{"formula": "beta-Si3N4", "sg": "P63/m", "case": "Ta interstitial, charge -2, spin 1/2, about C1 symmetry, nucleus: Si with 4 N at 1.80 to 1.95 Å and 1 Ta at 2.46 Å, 2.46 Å from the atom with the most spin", "xc": "DD-PBE0 on HSE06 geometries", "remark": "a lower, rearranged state exists", "∫(ρ↑ − ρ↓) dV over the atom's Voronoi cell [electrons]": 0.006}
{"formula": "non-crystalline Al2O3 with 7.2 surface OH groups per square nanometer", "case": "reaction [C5H7O2]* + AlMe2(OiPr) → Me* + [C5H7O2]AlMe(OiPr)* (AlMe2(OiPr) = isopropoxodimethylaluminium) at a full inhibitor layer of acetylacetone (enol) (bound by Hacac + OH* → C5H7O2* + H2O; 3.6 per nm²), 1.11 nm² periodic slab model", "xc": "ωB97M-V//r2SCAN+rVV10", "remark": "not checked against measurements; a higher saddle may lie on the way; an unconfirmed saddle; one patch of a glass that a learned potential made; the slab has a lower form", "apparent activation energy relative to the separated reactants [eV]": 0.55, "Ea from the adsorbed state [eV]": 2.22}
{"formula": "underdense amorphous InGaZnO4 of density 4.75 g/cm³", "case": "In atom (with a share of the trapped electrons; neighbours O at 2.11, 2.12 and 2.21 Å; nearest metal Zn at 2.64 Å; 1.87 Å from the defect) at an O vacancy (charge 0; the missing O was bonded to 2 In and 1 Zn; nearest metals Zn at 1.6 Å, In at 1.9 Å, In at 2.5 Å, Ga at 3.0 Å and Ga at 3.5 Å)", "xc": "r2SCAN", "remark": "a learned potential made the glass", "gain ΔNs in sphere-integrated s-state occupation, referenced to the same atom in the defect-free system": 0.12}
{"formula": "a free-standing (101) film of 2 cation layers cut from tetragonal (P42/nmc) Hf0.5Zr0.5O2", "case": "indexed on a 3.6 × 3.6 × 5.2 Å cell, Hf and Zr in alternate planes, bare", "xc": "r2SCAN+rVV10", "remark": "not checked against measurements; the k-mesh can miss a band edge", "E_vac − E_CBM(bulk) at the surface with the higher vacuum level [eV]": 2.88, "Eea relative to the bulk conduction-band edge (face with the lower vacuum energy) [eV]": 2.84}